Calculated properties

CrScH₂ (Pmmm); DFT-PBEsol; density of states within about 0.2 eV of the Fermi level: 0.427 states/eV per atom; mean Fermi velocity: 3.209 10⁵ m/s; spin polarisation near the Fermi level: -13.02 %; largest spin moment on one atom: 1.710 μB
CuRh (P3m1); DFT-PBEsol; resistivity times mean free path, ρλ (in the basal plane): 6.605 10⁻¹⁶ Ω m²; resistivity times mean free path, ρλ (along c): 8.654 10⁻¹⁶ Ω m²
HfTi₂CN₂ (Imm2), uniaxial [100] strain of -0.5%; DFT-PBE; density of states within about 0.2 eV of the Fermi level: 0.358 states/eV per atom
Ce2BiO2 (I4/mmm); SCAN; net moment: 0.29 μB per atom
tetragonal perovskite strontium tin oxide; DFT-PBEsol; mean electron mass: 0.29 electron masses
NiLi₄F₇ (Pmn2₁); PBE+U; energy of formation: -2.77 eV per atom
Zn₂AgCo (P4/mmm), (001)-plane biaxial strain: -0.5%; PW91; volume: 13.8 Å³ per atom
PtTe2 (P-3m1), -2% biaxial strain in the (10-10) plane; rev-vdW-DF2; lowest optical phonon at the zone centre (negative if imaginary): 100.5 cm⁻¹